Crystal & Symmetry & Case & Method & Remark & Result \\
\hline
InGa3Se4 & Pm-3m & - & rSCAN & - & density of states within about 0.4 eV of the Fermi level 0.355 states/eV per atom \\
Ti6PdIn & Pm-3, no. 200 & substitutional gold on the palladium site, 1 of 4 replaced & r²SCAN+rVV10 & - & density of states within about 0.4 eV of the Fermi level 1.119 states/eV per atom \\
Ti3RhZn2 & P4mm & Hg substituting for Zn (next to 1 Rh, 9 Ti and 4 Zn), 1 in 8 & SCAN+rVV10 & - & density of states within about 0.4 eV of the Fermi level 0.671 states/eV per atom \\
Mg2PdAu6 & C2/m & Pb substituting for Mg, 1 in 8 & optPBE-vdW & - & density of states within about 0.4 eV of the Fermi level 0.294 states/eV per atom \\
Tl2PdCuF6 & I4/mmm, no. 139 & neutral vacancy on the fluorine sublattice, periodic cell with 30 atoms & WC & - & density of states within about 0.4 eV of the Fermi level 0.281 states/eV per atom \\
Sr2RhPt3Si4 & P-4m2, no. 115 & - & BEEF-vdW & - & density of states within about 0.4 eV of the Fermi level 0.483 states/eV per atom \\
TiTa2Fe3 & P4/mmm & Mn substituting for Fe (14-fold site), 1 in 12 & DFT-r2SCAN & doubtful & density of states within about 0.4 eV of the Fermi level 0.638 states/eV per atom; spin polarisation near the Fermi level 42.77 %; net spin moment of the cell 7.054 μB; largest spin moment on one atom 1.499 μB \\
NbRh2Pt & P4/mmm, no. 123 & neutral rhodium-on-niobium antisite defect, periodic cell with 32 atoms & mBEEF & - & density of states within about 0.4 eV of the Fermi level 0.756 states/eV per atom \\